Simulation summary

DFT (PBEsol) gives FeCo2PtN (space group P4/mmm) a bulk elastic modulus of 260 GPa.

PET-OMat-S (machine-learned potential) gives Al4Pd5Y (space group P4/mmm, tetragonal) (on the lattice of ScPd5Al4) a bulk elastic modulus of 151 GPa.

DFT (r2SCAN) predicts that CdPd2 (space group P6_3/mmc, hexagonal) has a bulk elastic modulus of 138 GPa.

PET-OMat-S (machine-learned potential) predicts that RuCo2Ni2Al5 (space group R3m) has a bulk elastic modulus of 170 GPa.

Stillinger-Weber (force field) predicts that ordered Hg0.5Cd0.5S0.5Te0.25Se0.25 (space group Cm, monoclinic) (Cm order) has a bulk elastic modulus of 55 GPa.

PET-OMat-S (machine-learned potential) gives GeSe4Ta2 (space group C2/m, monoclinic) a bulk elastic modulus of 66 GPa.

PET-OMAD-S+D3(BJ) (machine-learned potential) predicts that Y5Sc3Sb6As2 (space group R-3m) has a bulk elastic modulus of 71 GPa.

DFT (PBEsol) gives Pd6ScTe (space group P4/mmm, tetragonal) a bulk elastic modulus of 166 GPa.

hybrid DFT (HSE06) predicts that AuBaPbZn2 (space group I4mm, tetragonal) has a bulk elastic modulus of 50 GPa.

SevenNet-0 (machine-learned potential) gives GaIr4La2Sn3 (space group P-4m2, tetragonal) a bulk elastic modulus of 120 GPa.

PET-OMat-S (machine-learned potential) gives HfTiIr4Zn2 (space group I4mm) a bulk elastic modulus of 207 GPa.

PET-MAD-S 1.6 (machine-learned potential) gives TiNbZn4 (space group F-43m) a bulk elastic modulus of 131 GPa.

MACE-MPA-0 (machine-learned potential) gives GaTiZn (space group P6_3/mmc, hexagonal) a bulk elastic modulus of 114 GPa.

DFT (r2SCAN) gives Ti2Nb7 (space group C2/m) (at 2 GPa) a bulk elastic modulus of 165 GPa.

PET-OMat-S+D3(BJ) (machine-learned potential) predicts that AlIrLiV (space group F-43m, cubic) has a bulk elastic modulus of 177 GPa.

EAM (force field) gives Co3CuNi2 (space group C2/m, monoclinic) a bulk elastic modulus of 169 GPa.

DFT (PBEsol) gives Ni5Au2Sb (space group I4/mmm) (on the lattice of Ni5Mn2Sb) a bulk elastic modulus of 326 GPa.

DFT (PBEsol) predicts that Br2I2Li2Zn (space group P1, triclinic) has a bulk elastic modulus of 13 GPa.

PET-OMat-S (machine-learned potential) gives AlMn3Ti2 (space group Cmmm, orthorhombic) a bulk elastic modulus of 133 GPa.

optB88-vdW gives CSe2 (space group P4_2/mnm, tetragonal) a bulk elastic modulus of 7 GPa.

PET-OMAD-S+D3(BJ) (machine-learned potential) predicts that As2TeZn (space group R3m, rhombohedral) has a bulk elastic modulus of 59 GPa.

DFT (PBEsol) predicts that GaGeMo3Nb3 (space group R3, rhombohedral) (on the lattice of Nb3Mo3SnGe) has a bulk elastic modulus of 181 GPa.

DFT (PBEsol) gives InPd2Zr (space group P4/mmm, tetragonal) a bulk elastic modulus of 127 GPa.

PET-OMat-S (machine-learned potential) gives MnNi4Pt3 (space group P4/mmm, tetragonal) (remark: not the ground state) a bulk elastic modulus of 191 GPa.